compound, system, method, "distance between C and Ge at the transition state, the shorter of two bonds the reaction forms [Å]", "TS bond distance C-Ge, longer of the two bonds formed in the reaction [Å]", lower bound on the TS imaginary frequency [1/cm]
H-terminated Si(110) except at the reaction site, "reaction C2H4(g) → C2H4* (addition to dangling bonds; one C atom bonds to each site) at two top atoms that face each other across a trough (bare Ge and bare Ge), lateral cell area of 1.25 nm²", r2SCAN+rVV10, 2.35, 3.34, 154